Computed values

Formula & Symmetry & Theory & Longitudinal speed of sound in a polycrystal [km/s] & Transverse speed of sound in a polycrystal [km/s] & Elastic Debye temperature [K] \\
\hline
Ba2NiSbO6 & Fm-3m & DFT (PBEsol) & 6.161 & 3.563 & 504.4 \\